Computed values

optB88-vdW predicts that Ti3Te [Pm-3n, cubic] has a ΔE_f of -0.27 eV/atom. HSE06 gives the MgIn2 (010) surface [Cm, monoclinic] (10.0 Å slab) (remark: doubtful) an electronic density of states near the Fermi level (within about 0.2 eV) of 0.343 states/eV per atom. mBEEF predicts that In substituting for Al in LaAlO3 [Imma] (1 in 12) (remark: doubtful: it includes the strain energy of another functional's geometry) has an energy of substitution of 5.31 eV. LDA gives a neutral Ge vacancy (site 1 of 2) in Sn5Ge2Si3 [Imm2] (30-atom cell) an electronic density of states near the Fermi level (within about 0.4 eV) of 0.228 states/eV per atom.